lanthanum and niobium co-doped HfO2, monoclinic P21/c polymorph, 3.12% and 3.12% of cation sites respectively (stress-free, one quasi-random Hf30LaNbO64 cell) was studied in HSE06 on r2SCAN+rVV10 geometries (remark: not checked against measurements), where its energy relative to the polar orthorhombic Pca2_1 phase equals -58.0 meV per formula unit. yttrium and tantalum co-doped HfO2, monoclinic P21/c polymorph, 3.12% and 3.12% of cation sites respectively (stress-free, one quasi-random Hf30YTaO64 cell) was studied in HSE06 on r2SCAN+rVV10 geometries (remark: not checked against measurements), where its energy relative to the polar orthorhombic Pca2_1 phase equals -65.6 meV per formula unit. Within r2SCAN+rVV10, non-polar orthorhombic (Pbcn) HfO2 with Zr on 50% of the cation sites (stress-free, one quasi-random Hf16Zr16O64 cell) (remark: not checked against measurements) is found to have an energy relative to the polar orthorhombic Pca2_1 phase of 89.0 meV per formula unit. yttrium–scandium co-doped tetragonal Hf0.5Zr0.5O2 (P42/nmc), on 6.25% and 6.25% of cation sites respectively, with 3.12% of O sites vacant as compensation (stress-free, one quasi-random Hf14Zr14Y2Sc2O62 cell) was studied in HSE06 on r2SCAN+rVV10 geometries (remark: the same calculation in r2SCAN+rVV10 missed its lab check; the polar phase is strongly distorted), where its energy relative to the polar orthorhombic Pca2_1 phase equals 0.8 meV per formula unit.